DFT results

YInTeO6 (P-31c), valence-band holes by r2SCAN + spin-orbit coupling (remark: The holes are so heavy that they may hop rather than move in bands, which the calculation assumes) -> highest power factor over relaxation time (300 K) 17 ×10¹⁰ W/(m K² s)
C2H6Ag2N12 (C2/c), valence-band holes by HSE06 + spin-orbit coupling -> highest power factor over relaxation time (300 K) 5.0 ×10¹⁰ W/(m K² s), highest power factor over relaxation time (600 K) 9.8 ×10¹⁰ W/(m K² s), highest power factor over relaxation time (900 K) 14 ×10¹⁰ W/(m K² s)
14H-SiC (P3m1), electron carriers by r2SCAN + spin-orbit coupling -> highest power factor over relaxation time (300 K) 6.7 ×10¹⁰ W/(m K² s), highest power factor over relaxation time (600 K) 21 ×10¹⁰ W/(m K² s)
orthorhombic KCaF3 (Pnma), valence-band holes by HSE06 + spin-orbit coupling (remark: The holes are so heavy that they may hop rather than move in bands, which the calculation assumes) -> highest power factor over relaxation time (300 K) 13 ×10¹⁰ W/(m K² s), highest power factor over relaxation time (600 K) 14 ×10¹⁰ W/(m K² s), highest power factor over relaxation time (900 K) 14 ×10¹⁰ W/(m K² s)
LiBiF6 (R-3), valence-band holes by HSE06 + spin-orbit coupling (remark: The holes are so heavy that they may hop rather than move in bands, which the calculation assumes) -> highest power factor over relaxation time (300 K) 19 ×10¹⁰ W/(m K² s), highest power factor over relaxation time (600 K) 17 ×10¹⁰ W/(m K² s), highest power factor over relaxation time (900 K) 15 ×10¹⁰ W/(m K² s)
MoTe2 (P-6m2), valence-band holes by r2SCAN + spin-orbit coupling (remark: The undoped crystal's own electrons and holes change the coefficient by 10 μV/K or more up to 10¹⁹ per cm³ at 900 K, and the second set's often at heavier doping and lower temperature too. Those values hang on the gap, and on giving electrons and holes the same relaxation time. r2SCAN usually makes a gap too narrow. HSE06 gives these bands a gap of 1.17 eV) -> highest power factor over relaxation time (300 K) 9.7 ×10¹⁰ W/(m K² s), highest power factor over relaxation time (600 K) 23 ×10¹⁰ W/(m K² s), highest power factor over relaxation time (900 K) 40 ×10¹⁰ W/(m K² s)
K2PdS2 (Immm), valence-band holes by HSE06 + spin-orbit coupling -> highest power factor over relaxation time (300 K) 31 ×10¹⁰ W/(m K² s), highest power factor over relaxation time (600 K) 60 ×10¹⁰ W/(m K² s), highest power factor over relaxation time (900 K) 79 ×10¹⁰ W/(m K² s)
TlF3 (Pnma), valence-band holes by HSE06 + spin-orbit coupling (remark: The holes are so heavy that they may hop rather than move in bands, which the calculation assumes) -> highest power factor over relaxation time (300 K) 14 ×10¹⁰ W/(m K² s), highest power factor over relaxation time (600 K) 13 ×10¹⁰ W/(m K² s), highest power factor over relaxation time (900 K) 11 ×10¹⁰ W/(m K² s)